Within DFT-LDA, rock salt AlN with In on 4.17% of the cation sites and Y on 4.17% of the cation sites (stress-free, one quasi-random Al44In2Y2N48 cell) (remark: not checked against measurements) is found to have a lattice parameter a of 4.090 angstrom.